Simulation summary

According to r2SCAN meta-GGA, Sr6HoSc(BO3)6 [R-3] has a formation energy of -3.2 eV per atom.
According to r2SCAN meta-GGA, HfAgB [Cmcm] (remark: metallic, and in good metals electrons carry most of the heat) has a bulk over shear modulus of 1.56, a longitudinal sound speed of 5.16 km/s, a transverse sound speed of 3.03 km/s, a mean sound speed of 3.36 km/s, a Debye temperature of 415 K and a minimum lattice thermal conductivity of 1.1 W/(m K).
At the r2SCAN meta-GGA level, NbRuPt [Cmcm] shows an electrons per atom (filled shells, Nb 4d) of 4.1, a band centre from the Fermi level (filled shells, Nb 4d) of -2.82 eV, an electrons per atom (filled shells, Ru 4d) of 7.2, a band centre from the Fermi level (filled shells, Ru 4d) of -2.56 eV, an electrons per atom (filled shells, Pt 5d) of 8.8 and a band centre from the Fermi level (filled shells, Pt 5d) of -3.93 eV.
At the r2SCAN+U level, Pb3Mn5V2O16 [P-3m1] shows an electrons per atom (filled shells, V 3d) of 2.9, a band centre from the valence band top (filled shells, V 3d) of -4.44 eV, an electrons per atom (filled shells, O 2p) of 4.9 and a band centre from the valence band top (filled shells, O 2p) of -3.82 eV.